{"formula": "an extra Sb atom in amorphous Ni50Ta50", "case": "relaxed from the largest voids, mean over sites", "xc": "DFT-r2SCAN", "remark": "a learned potential made the glass", "Bader charge of Sb (at the easiest hop's saddle) [e]": -0.51, "Bader volume of Sb (at the easiest hop's saddle) [Å³]": 20.9, "magnetic moment of Sb (at the easiest hop's saddle) [μB]": 0, "distance from Sb to its nearest atom (at the easiest hop's saddle) [Å]": 2.39}